compound, space group, system, method, remark, result
K₂CdZn₂GeTe₆, C2/c, (113̄)-oriented surface, DFT (r2SCAN), perhaps lowered by a distortion, γ_surf 0.28 J m⁻²
Bi₃Mg₂Sb₃O₁₄, P1, -, hybrid DFT (HSE06), -, calculated energy gap 3.87 eV
Li₃SrTa₄O₁₂, Im3̄, -, r2SCAN+rVV10, -, magnetic moment 0.00 μB/atom
Ba₂AgAsTe, P6₃/mmc, "temperature: 300, bands: hse06, carriers: holes, doping: 19", strained cells' stresses (r2SCAN+rVV10), -, longitudinal modulus M passed to AMSET 79 GPa